monoclinic ZrO2 [P21/c], Pb on Zr's site, net spin 1 μB at charge -1 and 0 μB at charge -2
functional: DD-r2SCAN
remark: one charge is never the lowest (negative U); such values missed their lab check
vertical emission energy for radiative capture of an electron by the defect in charge state -1: 1.67 eV
vertical electron photoionization energy of the defect in charge state -2: 3.76 eV

substitutional nitrogen (N_O) near the interface in an amorphous HfO2-on-InGaZn4O7 stack, both layers amorphous, 0.2 Å from interface 2 in a-InGaZn4O7, coordinated by 2 Hf and 1 Zn
functional: TASK
remark: one site in one model; includes a wider rearrangement of the stack; not converged with the cell's size; the same calculation in HSE06 missed its lab check
effective correlation energy U_eff at charge state +4: 1.07 eV
effective correlation energy U_eff at charge state +3: 0.41 eV
effective correlation energy U_eff at charge state +2: -0.44 eV

clean wurtzite ZnO(10-10), ordered monolayer of the amine C4H11N (R-NH2 → RNH2*, R = butyl)
functional: rev-vdW-DF2
remark: not checked against measurements; a small difference, which magnifies errors
differential reaction energy per molecule from 2.98 to 3.98 molecules/nm² (negative = favorable): -1.0 eV
differential reaction energy per molecule from 3.98 to 4.47 molecules/nm² (negative = favorable): -0.8 eV

vapor-phase ligand metathesis of TiHF3 with BH3 giving TiH2F2 and BH2F
functional: collision-limit rate theory on PW6B95-D3(BJ)//ωB97X-D3(BJ)
remark: not checked against measurements; no saddle was found, and the real rate may be far lower; the pair may be trapped as a complex
upper bound on log10 k_HPL at 100 °C (k in cm³/molecule/s): -17.3
upper bound on log10 k_HPL at 200 °C (k in cm³/molecule/s): -15.4
upper bound on log10 k_HPL at 300 °C (k in cm³/molecule/s): -14.1
upper bound on log10 k_HPL at 400 °C (k in cm³/molecule/s): -13.3

low quartz (silica), Ga on the Si site neighboring Ga on the Si site, charge-state-specific ground-state geometry
functional: DFT (r2SCAN)
remark: not checked against measurements
relaxation volume at charge -1, Fermi level at the top of the valence band: 17.4 Å³
relaxation volume at charge -1, Fermi level at the bottom of the conduction band: 2.5 Å³

reaction Ru(tmm)(CO)3* → Ru(CH2C(CH)CH2)(CO)3* + H* on Ru(10-15) precovered with 8.9 O per nm², 1.69 nm² cell, tmm: trimethylenemethane
functional: harmonic transition-state theory on RPBE//rev-vdW-DF2
remark: the layer rearranges into a higher form than its reference, and a lower one may exist; an adsorbed state may be short-lived; the layer has a lower arrangement that the search missed; the search may have missed a lower arrangement of the layer; the barrier may be too low, as DFT didn't follow the whole path; may be too fast, as any rise to the separated fragments isn't counted
base-10 logarithm of the forward reaction rate constant in s⁻¹ at 200 °C: 0.0
base-10 logarithm of the forward reaction rate constant in s⁻¹ at 300 °C: 2.3
base-10 logarithm of the forward reaction rate constant in s⁻¹ at 400 °C: 3.9

AlN(0001) surface with three F atoms per four surface Al atoms, surface Al atom (bonded to F and 3 N; 1.8 Å below the adsorbate-free surface's top heavy atom) beside reacted ZnEt2 (split into C2H5Zn (on F) and C2H5 (on Al)), 1.00 nm⁻² coverage
functional: r2SCAN ΔSCF on r2SCAN+rVV10 geometries
remark: its lab check passed, but had no case like this; the slab has an unscreened polarization field; the slab's own field lowers the top's lines by roughly 0.55 eV against the substrate's; other products may be lower
ΔBE(Al 2p3/2) vs. the substrate peak: -0.03 eV
initial-state component of the Al 2p3/2 binding energy shift with respect to the substrate line: -0.34 eV

cubic indium(III) oxide, H interstitial defect neighboring N on the O site, spin magnetic moments of 1 and 0 μB in charge states +1 and 0, respectively, metastable in charge state 0
functional: HISS + one-dimensional multiphonon theory with HSE06 coupling
remark: one charge is never the lowest (negative U); the host also self-traps holes; such values missed their lab check badly, and real capture can be far faster
hole trapping cross-section at 300 K, direct multiphonon mechanism, trap charge 0 before capture: 7e-19 cm²

OH-terminated monoclinic HfO2(001) (7.6 bridging OH nm⁻²), band of the O-H stretch of hydrogen-bonded OH bonded to two Hf (the 3rd highest in wavenumber of 3 such; one mode per cell) at the reacting site before the step O-H* + (O)2HfCl2* → (O)3HfCl* + HCl (earlier: HfCl4 binds at O-H and loses Cl as HCl, then the grafted group loses Cl as HCl to another O-H; one surface proton had also moved), supercell cross-section 1.1 nm²
functional: DFT (PBEsol)
remark: not checked against measurements
IR intensity per cell from the dynamic dipole normal to the surface: 2.2 km/mol

SiH3SiH2SiH2* on Co–Si-terminated CoSi(100) with 1.9 preadsorbed Cp groups per nm², cell cross-section 1.56 nm^2
functional: RPBE//rev-vdW-DF2
remark: the same calculation in rev-vdW-DF2 missed its lab check on clean surfaces; an adsorbate has partly split; an adsorbed state may be short-lived; the clean surface was searched harder than the layer; the clean surface's cell may differ in width
coverage-induced change in adsorption energy from the clean surface (positive if weaker): 0.56 eV

H-covered InP(001)-2×2, reaction In(CH3)3(g) + H* → In(CH3)2* + CH4(g) (exchange with a surface group; the molecule's C atom bonds to the surface group's H atom, and the rest of the molecule stays on the surface) at a surface P atom, one H on each dimer, 1.39 nm² cell
functional: HSE06-D3(BJ)//r2SCAN+rVV10
remark: not checked against measurements
reaction energy from separated reactants to separated products, best site found: -1.84 eV
reaction energy excluding product desorption (separated reactants to adsorbed products): -2.07 eV
product desorption energy: 0.27 eV

interstitial C near the interface of SiO2 on the polar faces of 4H-SiC (model 3), 5.0 Å into the amorphous SiO2 from interface 2, the C face, (000-1), of 4H-SiC against SiO2, bonded to 1 O + 1 Si at charge +2, bonded to 1 O + 2 Si at charge -2
functional: hybrid DFT (HSE06)
remark: one site in one model; a metastable level; includes a wider rearrangement of the stack; not converged with the cell's size; this method missed its lab check; includes rebonding
vertical transition level for charge +2 to +1 above the VBM of 4H-SiC: 2.83 eV
E_relax after vertical transition (+2 → +1): 2.45 eV
mass-weighted displacement ΔQ between charge states +2 and +1: 6.5 amu^½ Å

a single Co adatom on Al(111) with Si in a quarter of its top layer
functional: DFT (PBEsol)
remark: the same calculation in r2SCAN+rVV10 missed its lab check on metal adatoms; the adatom is metastable, as it's lower once it enters or rearranges the surface; it's partly embedded in the top layer; the added element's arrangement is assumed
adsorption energy relative to the free atom (negative = bound): -5.569 eV

aqueous cleavage of the Si-O bond of Si(SiH3)3-OH (a cluster model of silicon) by acid hydrolysis with H3O⁺, 3 additional explicit water molecules, 1 M etchant, associative mechanism
functional: r2SCAN-D4/SMD//B3LYP-D4
remark: this method missed its lab check; no saddle was found, so a constrained structure stands in for it; in ωB97M-V/SMD it lies below a neighboring minimum, so is no barrier from that side; probably too high, as the hydronium must stay beside the bond
ΔG_TS1 relative to the sum of the isolated reactants (Si–O bond making, T = 25 °C): 79.5 kJ/mol

As_Ga near the Al2O3/In0.5Ga0.5As(001) heterointerface on the cation-terminated face, 9.3 Å into the In0.5Ga0.5As from interface 2, the lower cation-terminated (001) face of In0.5Ga0.5As against Al2O3, at a site bonded to 4 As, Fermi level at the VBM of In0.5Ga0.5As, against grey As and α-Ga
functional: hybrid DFT (HSE06)
remark: one site in one model; a hybrid's energy for a metal is a doubtful reference; not checked against measurements
E_form(q = +2): 1.69 eV
E_form(q = +1): 1.83 eV
E_form(q = 0): 2.28 eV

the reaction Nb(CH3)3Cl2* → Nb(CH3)2Cl2* + CH3* on Si-terminated NbSi2(10-12) precovered with 13.7 Si per nm², 1.53 nm² cell
functional: RPBE//rev-vdW-DF2
remark: an adsorbed state may be short-lived; a ligand has nearly left the adsorbed molecule; the layer has a lower arrangement that the search missed; the barrier may be too high, as the path starts above the reactants' lowest state; the reactant is unbound in this method, so this means little
activation energy from the adsorbed reactant: 1.08 eV

IrF6 adsorbed on Si-terminated IrSi(011) (axes b < a < c) precovered with 7.6 CH3 per nm², cell cross-section 1.57 nm^2
functional: RPBE//rev-vdW-DF2
remark: the same calculation in rev-vdW-DF2 missed its lab check on clean surfaces; the layer rearranges into a higher form than its reference, and a lower one may exist; it may split as it lands
coverage-induced change in adsorption energy from the clean surface (positive if weaker): 2.56 eV

perovskite cell of 8 SrTiO3 units with co-substitution of 2 Sr by Na and 2 Ti by Ta, single SQS, relaxed to zero stress
functional: HSE06 on r2SCAN+rVV10 geometries
remark: not checked against measurements
formation energy relative to 0.75 perovskite SrTiO3 + 0.25 perovskite NaTaO3: 48.1 meV per formula unit

TiN(111) with a full layer of O on the sites of the next N layer and H on one O in three, band of the rock of CH3 bonded to Si (the highest in wavenumber of 3 such; 3 modes per cell) at the reacting site after the step O-H* + SiMe3(NMe2) → O-SiMe3* + HNMe2, supercell cross-section 0.9 nm²
functional: DFT (PBEsol)
remark: not checked against measurements; an idealized termination; the product may have lower forms
IR intensity per cell from the dynamic dipole normal to the surface: 88 km/mol

bare (1-102) surface of α-Al2O3, ordered monolayer of the thiol C6H6S (R-SH → RS* + H*, R = phenyl, H* on a surface anion), coverage 4.11 molecules nm⁻², 2 per surface cell
functional: BEEF-vdW on rev-vdW-DF2 geometries
remark: not checked against measurements
per-molecule reaction energy ΔE_r (from the uncoated surface and gaseous reactant, ΔE_r < 0 favorable): -1.18 eV

a-In-Ga-O (cation ratio In:Ga = 1:5), Ga atom (neighbours O at 1.88, 1.92, 1.93 and 1.94 Å; H at 1.69 Å; nearest metal Ga at 2.80 Å; 1.69 Å from the defect) at an O vacancy holding one H (charge +1; as H on metal; the missing O was bonded to 4 Ga; nearest metals Ga at 1.9 Å, Ga at 2.1 Å, Ga at 2.5 Å, Ga at 2.7 Å and Ga at 3.0 Å)
functional: LAK ΔSCF on r2SCAN geometries
remark: not checked against measurements; a learned potential made the glass; the structure isn't a minimum in HSE06; includes a lasting rearrangement of the glass; without the cell's charged background, about 0.2 eV higher per unit of positive charge
Ga 2p core-level shift (CLS) from the mean Ga binding energy in the pristine film: -0.08 eV

the gas-phase oxygen transfer Rh(acac) + N2O → RhO(acac) + N2, acac: acetylacetonate
functional: transition-state theory with Eckart tunneling on r2SCAN-D4//ωB97X-D3(BJ)
remark: the same calculation in ωB97M-V missed its lab check on rates; a ground state's spin is unsure; a lower saddle may exist; a far lower saddle may exist
log10 of the bimolecular rate constant in cm³/(molecule·s) at 100 °C (high-pressure limit): -9.8
log10 of the bimolecular rate constant in cm³/(molecule·s) at 200 °C (high-pressure limit): -10.5
log10 of the bimolecular rate constant in cm³/(molecule·s) at 300 °C (high-pressure limit): -11.0
log10 of the bimolecular rate constant in cm³/(molecule·s) at 400 °C (high-pressure limit): -11.4

GaSe-type Ga2SSe homobilayer with S-terminated inner faces and Se-terminated outer faces in AbbA BaaB stacking, Ga pairs in the middle of each layer, sites labeled bottom to top, uppercase for anions and lowercase for cations
functional: r2SCAN+rVV10
remark: not checked against measurements
interlayer distance between facing atomic planes: 3.190 Å
out-of-plane rigid-layer mode frequency: 27.9 cm-1

Si2N2O (disilicon dinitride oxide), recoil event initiated on the oxygen sublattice, sinoite structure, axes c < b < a, PKA bonded to 2 Si, 200-atom supercell, 0 K, recoil about 3° off the line of one of its bonds, towards that neighbour, 3° from the nearest bond direction, 84° from the c axis, impact parameter 0.1 Å to the Si atom 1.6 Å ahead, single trajectory at 51.4 eV PKA energy
functional: r2SCAN molecular dynamics
remark: the pseudopotentials are a few % off in the closest collision
excess potential energy over the defect-free crystal at t = 312.28 fs: 29.08 eV

MgO (magnesium oxide) [Fm-3m], Cr on the Mg site, charge 0, spin 2, about D4h symmetry, nucleus: O with 5 Mg at 2.05 to 2.11 Å and 1 Cr at 2.17 Å, 2.17 Å from the atom with the most spin, mean of 4 alike
functional: hybrid DFT (HSE06)
principal component of A(¹⁷O) with the smallest absolute value: -7.92 MHz
intermediate-magnitude principal value of the ¹⁷O hyperfine tensor: -8.21 MHz
¹⁷O A-tensor eigenvalue of largest magnitude: -9.81 MHz
core spin-polarisation contribution to A_iso(¹⁷O): 0.95 MHz

H-terminated Si(110) (one H per surface Si atom), ordered monolayer of the alkyne C6H10 (Si-H* + R-C≡CH → Si-CH=CHR*, R = butyl), coverage 4.79 molecules nm⁻², 2 per surface cell
functional: optB88-vdW on rev-vdW-DF2 geometries
remark: this kind of calculation missed its lab check; such changes were mostly too negative
work function change upon coating (vacuum level shift, no band bending): -1.08 eV

aqueous species Pb(C3H4N2)2(H2O)2²⁺, distorted seesaw, singlet, ligand bound by 2 ring N, protonated at ring N ×2; ligand, in any protonation state: imidazole
functional: ωB97M-V/SMD//B3LYP-D4 with no outer waters
lowest Wiberg bond order from Pb to the ligand's ring N: 0.41
highest Wiberg bond order from Pb to the ligand's ring N: 0.42
lowest Pb–O(H2O) WBI: 0.20
max. WBI(Pb–OH2): 0.21

zinc blende AlN with C on 4.17% of the anion sites and O on 4.17% of the anion sites, no applied stress or strain, modeled with an Al48C2N44O2 cell
functional: r2SCAN+rVV10
remark: not checked against measurements
energy relative to the wurtzite phase: 48.5 meV per formula unit

amorphous Ga2O3, H atom (neighbours Ga at 1.55 Å (which has 3 O); nearest O at 2.30 and 2.65 Å) at an O vacancy holding two H (charge 0; as two H on metals; the missing O was bonded to 3 Ga; nearest metals Ga at 1.7 Å, Ga at 2.1 Å, Ga at 2.9 Å, Ga at 3.2 Å and Ga at 3.5 Å)
functional: DFT (r2SCAN)
remark: such values missed their lab check, which had only other elements; a learned potential made the glass
C_Q (e²qQ/h) of ²H: 0.074 MHz
EFG asymmetry parameter η: 0.13

superlattice of alternating rutile TiO2 and GeO2 layers in the (101) orientation, 2 cation planes alternating with 2, zero external stress, symmetry P21/c, a, b, c directions of undistorted rutile
functional: DFT (PBEsol)
remark: the same calculation in r2SCAN+rVV10 missed its lab check; undoped rutile TiO2 comes out much too soft
soft-mode frequency along the a axis: 250 cm-1
polar soft-mode frequency ω_SM along b: 145 cm-1
soft-mode frequency along the c axis: 386 cm-1
fraction of the a-axis ionic permittivity due to the soft mode: 0.23
soft-mode fraction of the ionic dielectric constant along b: 0.12
proportion of the ionic dielectric response along c arising from the soft phonon: 0.63

bare rhodium (111) substrate, band of the bend of CH bonded to two C and Rh (mixed with the C-C stretch of CH bonded to two C and Rh; the 4th highest in wavenumber of 6 such; 2 modes per cell) at the reacting site before the step C5H5* + H* → CpH (earlier: CpH dissociates at a bond to H), supercell cross-section 1.0 nm²
functional: DFT (PBEsol)
remark: such values missed their lab check in r2SCAN+rVV10
harmonic freq. (intensity-weighted avg.): 926 cm-1

zinc blende gallium arsenide, Ir on the Ga site, total magnetization (μB): 0 for q = +2, 1 for q = +1
functional: DFT (r2SCAN)
remark: this method missed its lab check
(+/2+) CTL above the VBM: 0.03 eV
(+/2+) CTL below the CBM: 0.93 eV